Computed values

According to rev-vdW-DF2, the bond-breaking step MoOCl<sub>4</sub>* → MoOCl<sub>3</sub>* + chlorine adatom on molybdenum (110) with a preadsorbed NH density of 5.3 nm⁻² (1.12 nm² cell) (remark: this method missed its lab check on clean surfaces' barriers; the layer rearranges into a higher form than its reference, and a lower one may exist; a pose with a barely broken bond is lower; an adsorbed state may be short-lived; it may split as it lands; no saddle, as the path falls straight to the products; the top lies below the separated reactants or products) has an activation energy along the proposed path, from the adsorbed reactant of -0.01 eV.

According to r²SCAN+rVV10//rev-vdW-DF2, the decomposition Ti(CH<sub>3</sub>)Cl<sub>2</sub>* → Ti(CH<sub>3</sub>)Cl* + Cl* over Al-terminated γ-TiAl(110) (remark: the same calculation in rev-vdW-DF2 missed its lab check; the energy of spin polarization is rev-vdW-DF2's; no saddle was found on the path; the slab's lower magnetic state isn't used) has an activation energy along the proposed path, from the adsorbed reactant of 0.45 eV.

At the RPBE//rev-vdW-DF2 level, the reaction Al(dmap)I2* → Al(dmap)I* + I* on Al/Ni-terminated NiAl(110) (dmap: 1-dimethylamino-2-propoxide) (remark: a bond is so stretched that an adsorbate may be little more than its pieces; the barrier may be far too high, as the path may not begin at the reactant's lowest pose; the path may not begin at the reactant's pose; no saddle was found on the path; the reactant is unbound in this method, so this means little) shows an activation energy along the proposed path, from the adsorbed reactant of 0.10 eV.

According to rev-vdW-DF2, CH<sub>3</sub>NC(CH<sub>3</sub>)NCH* dissociation to CH<sub>3</sub>NC(CH<sub>3</sub>)NC* + H* at the (111) surface of rhodium (remark: this method missed its lab check; no saddle, as the path falls straight to the products) has an activation energy along the proposed path, from the adsorbed reactant of 0.59 eV.

According to RPBE//rev-vdW-DF2, the reaction SiN(CH3)2* → N(CH3)2* + Si* on Si-terminated tetragonal MoSi2(112) (remark: no saddle, as the path falls straight to the products; the top lies below the separated reactants or products) has an activation energy along the proposed path, from the adsorbed reactant of -0.09 eV.

According to RPBE//rev-vdW-DF2, the reaction Ru(CO)<sub>4</sub>* → Ru(CO)<sub>3</sub>* + CO* on Ru/Si-terminated CsCl-type RuSi(110) (remark: an earlier saddle may be higher; it probably has a faster way to split; no saddle was found on the path) has an activation energy along the proposed path, from the adsorbed reactant of 0.29 eV and a barrier along the proposed path, relative to the gas-phase reactant of -1.55 eV.

At the optB88-vdW//rev-vdW-DF2 level, the reaction Ir(C2H4)2(Cp)* → Ir(cyclo[CCHCHCHCH])(C2H4)2* + H* on Ir(111) (remark: the same calculation in rev-vdW-DF2 missed its lab check; the barrier may be too low, as DFT didn't follow the whole path; no saddle, as the path falls straight to the products) shows an activation energy along the proposed path, from the adsorbed reactant of 0.16 eV and a barrier along the proposed path, relative to the gas-phase reactant of -0.96 eV.

According to rev-vdW-DF2, the reaction Ti(NH3)F3* → Ti(NH2)(HF)F2* on N/Ti-terminated TiN(100) (remark: this method missed its lab check; no saddle, and the path may rise further) has an activation energy along the proposed path, from the adsorbed reactant of 1.54 eV.